First-principles data

A surface Ta atom (bonded to H and 10 Ta, and to C and Pt of the adsorbate; 0.2 Å above the adsorbate-free surface's top heavy atom) beside reacted Pt(MeCp)Me3 (split into C8H13Pt (on Ta) and CH3 (on Ta)) on bare Ta(110) slab (coverage 0.81 per nm²) was studied in r2SCAN on r2SCAN+rVV10 geometries (remark: other products may be lower), where its initial-state Bader charge of Ta (no core hole) equals 0.41 e and its Bader atomic charge q(Ta) in the core-hole final state, hole charge counted equals -0.28 e.